Calculations on Mg2In6N [Fm-3m] with rMS-RPBEl yield a calculated band gap E_g of 0.00 eV.

Calculations on MnCdGe [No. 129] (on the lattice of CdMnSi) with r²SCAN (remark: doubtful) yield a largest local spin magnetic moment μ_spin of 3.120 μB.

With LDA, we obtain for PtPd2Ti3Ge2Si [No. 38] an average DOS within approximately ±0.2 eV of the Fermi level of 0.528 states/eV per atom.

Calculations on Sn7S5SeTe [No. 160] with HSE06 yield a calculated smallest direct gap of 0.378 eV.

With HSE06, we obtain for Ni2Ti2SiGe [No. 11] (at 12 GPa) an average volume per atom of 12.5 Å³/atom.

Calculations on GaAl4N4As [No. 119] (-1.5% uniaxial strain along [001]) with r²SCAN (remark: doubtful) yield a R(589 nm) of 8.416 %, a 589 nm refractive index of 1.777 and a 589 nm extinction coefficient of 0.221.

With r²SCAN, we obtain for Pd9Mn7 [No. 139] (remark: not the ground state) an average volume per atom of 15.0 Å³/atom.

With r²SCAN, we obtain for MnFe2Pt2Ni [P4/mmm] (remark: not the ground state) a net magnetization of 1.95 Bohr magnetons per atom.